Computed values

formula  method  relative energy vs. the Pm3̄n polymorph [meV/atom]
bcc W  GFN1-xTB (tight binding)  -204.4